Crystal	Case	Method	Result
an intermediate of the gas-phase ligand exchange WH(O)2Cl + BH3 → WH2(O)2 + BH2Cl	singlet, whose only reacting bonds are the old W-Cl and the new W-H, off the path	ωB97X-D3(BJ)	B-Cl distance (bond that the reaction forms) 4.60 Å; B-Cl Mayer bond order (bond that the reaction forms) 0.00
reactant complex of the gas-phase addition MoO2(acac)2 + BCl3 → MoO(BCl2O)(acac)2Cl	singlet; acac: acetylacetonate	ωB97X-V	B-Cl distance (bond that the reaction breaks) 1.85 Å; B-Cl Mayer bond order (bond that the reaction breaks) 1.08; Mo-Cl distance (bond that the reaction forms) 3.87 Å; Mo-Cl Mayer bond order (bond that the reaction forms) 0.04; B-O distance (bond that the reaction forms) 1.51 Å; B-O Mayer bond order (bond that the reaction forms) 0.77
gas-phase ligand-exchange TS for MoH2Cl2 + BH3 → MoH3Cl + BH2Cl	on the triplet surface	ωB97X-D3(BJ)	B-Cl distance (forming bond) 2.77 Å; B-Cl Mayer bond order (forming bond) 0.14